First-principles data

Calculations on indium substituting for zinc (InZn) (4-fold site) in AlCaZn3 [I4mm] (1 of 15 replaced) with SOGGA yield a density of electronic states g(E) within roughly 0.4 eV on either side of the Fermi level of 0.406 states/eV per atom.

Calculations on Mo2Ta3 [I4/mmm] with r2SCAN meta-GGA yield a density of electronic states g(E) within roughly 0.4 eV on either side of the Fermi level of 0.853 states/eV per atom.

Calculations on a neutral vacant zinc site (VZn) in Cu3RuZn4 [P4/mmm] (32-atom host supercell) with r2SCAN meta-GGA yield a density of electronic states g(E) within roughly 0.4 eV on either side of the Fermi level of 0.349 states/eV per atom.

With DFT (PBEsol), we obtain for a neutral vacant cobalt site (VCo) in Br3CoFr [P6_3/mmc] (30-atom host supercell) (remark: doubtful: the moment doesn't fit the electron count, so bands are partly filled on this k-mesh) a density of electronic states g(E) within roughly 0.4 eV on either side of the Fermi level of 0.822 states/eV per atom, a degree of spin polarisation around EF of -47.43 %, a M_tot per cell of 16.55 μ_B and a maximum site-projected spin moment of 2.517 μ_B.

With HSEsol, we obtain for a neutral interstitial oxygen atom (O_i) in Bi2NiTi6 [P31m] (27-atom host supercell) a density of electronic states g(E) within roughly 0.4 eV on either side of the Fermi level of 0.574 states/eV per atom.

Calculations on a neutral Se vacancy (site 4 of 4) in NbWS2Se2 [P3m1] (48-atom cell) with MS1 yield a density of electronic states g(E) within roughly 0.4 eV on either side of the Fermi level of 0.283 states/eV per atom.

Calculations on a neutral yttrium antisite on the indium site (YIn) in CsCl-type InY (32-atom host supercell) with HSE06 hybrid DFT yield a density of electronic states g(E) within roughly 0.4 eV on either side of the Fermi level of 0.613 states/eV per atom.

Calculations on As4La5Sb [Immm] with optB88-vdW yield a density of electronic states g(E) within roughly 0.4 eV on either side of the Fermi level of 0.173 states/eV per atom.

Calculations on corundum-type O3V2 [R-3c] with r2SCAN+D3(BJ)-ATM yield a density of electronic states g(E) within roughly 0.4 eV on either side of the Fermi level of 0.480 states/eV per atom, a degree of spin polarisation around EF of 98.97 % and a maximum site-projected spin moment of 1.656 μ_B. Experiment gives it an ordered moment of 1.2 μB (for V).

Calculations on a neutral vacant gold site (VAu) (site 4 of 4) in AgAuIn [P3m1] (48-atom host supercell) with HSE06 hybrid DFT (remark: doubtful) yield a density of electronic states g(E) within roughly 0.4 eV on either side of the Fermi level of 0.244 states/eV per atom.

With HSE06 hybrid DFT, we obtain for a neutral C interstitial in Ti3AuH3 [Pm-3n] (28-atom cell) a density of electronic states g(E) within roughly 0.4 eV on either side of the Fermi level of 0.286 states/eV per atom.

With r2SCAN+rVV10, we obtain for Ni2SnSb [Pbcm] a density of electronic states g(E) within roughly 0.4 eV on either side of the Fermi level of 0.471 states/eV per atom.

With DFT (PBEsol), we obtain for a neutral titanium antisite on the aluminum site (TiAl) in AlNTi [I-4m2] (30-atom host supercell) (remark: doubtful: the average over energy may be far from the value at the Fermi level itself, and can even change the other way) a density of electronic states g(E) within roughly 0.4 eV on either side of the Fermi level of 0.554 states/eV per atom.

With rVV10, we obtain for phosphorus substituting for tellurium (PTe) (next to 3 Ti) in MnTe4Ti [P-3m1] (1 of 16 replaced) a density of electronic states g(E) within roughly 0.4 eV on either side of the Fermi level of 0.556 states/eV per atom, a degree of spin polarisation around EF of -11.21 %, a M_tot per cell of 11.08 μ_B and a maximum site-projected spin moment of 3.039 μ_B.

Calculations on indium substituting for iridium (InIr) in Al2Co2IrMn2Rh [P-4m2] (1 of 4 replaced) with r2SCAN+rVV10 yield a density of electronic states g(E) within roughly 0.4 eV on either side of the Fermi level of 0.435 states/eV per atom, a degree of spin polarisation around EF of 36.45 %, a M_tot per cell of 36.69 μ_B and a maximum site-projected spin moment of 3.473 μ_B.

Calculations on a neutral Hf-on-In antisite in Hf2InN [P63/mmc] (32-atom cell) with r2SCAN+SOC yield a density of electronic states g(E) within roughly 0.4 eV on either side of the Fermi level of 0.402 states/eV per atom.

Calculations on a neutral Y-on-Nb antisite in Y2Nb2C3 [P-1] (35-atom cell) with optB88-vdW yield a density of electronic states g(E) within roughly 0.4 eV on either side of the Fermi level of 0.462 states/eV per atom.

Calculations on AsGa2Ti6 [P-62m] with DFT (PBEsol) yield a density of electronic states g(E) within roughly 0.4 eV on either side of the Fermi level of 0.896 states/eV per atom.

Calculations on a neutral vacant palladium site (VPd) (site 6 of 7) in Pd13Pt3 [Amm2] (32-atom host supercell) with HISS yield a density of electronic states g(E) within roughly 0.4 eV on either side of the Fermi level of 1.003 states/eV per atom.

With DFT (PBEsol), we obtain for Ga2Mg6Zn [P-62m] a density of electronic states g(E) within roughly 0.4 eV on either side of the Fermi level of 0.386 states/eV per atom.

With DFT (PBEsol), we obtain for Al3Au2HfPtTiZr [Pm] a density of electronic states g(E) within roughly 0.4 eV on either side of the Fermi level of 0.497 states/eV per atom and an E_mix (ref. HfZr2PtAu2Al3 and HfTi2PtAu2Al3, both Amm2) of 1.297 meV per atom.

Calculations on substitutional hafnium (HfCo) in fcc Co (1 of 27 replaced) with DFT (PBEsol) yield a density of electronic states g(E) within roughly 0.4 eV on either side of the Fermi level of 1.142 states/eV per atom, a degree of spin polarisation around EF of -59.11 %, a M_tot per cell of 39.29 μ_B and a maximum site-projected spin moment of 1.673 μ_B.

Calculations on Sn substituting for Tl in YPdTl [P31m] (1 in 9) with HSE06 hybrid DFT yield a density of electronic states g(E) within roughly 0.4 eV on either side of the Fermi level of 0.463 states/eV per atom.

Calculations on Au8HfSc5 [Cmmm] with DFT (PBEsol) (remark: doubtful: the average over energy may be far from the value at the Fermi level itself, and can even change the other way) yield a density of electronic states g(E) within roughly 0.4 eV on either side of the Fermi level of 0.732 states/eV per atom.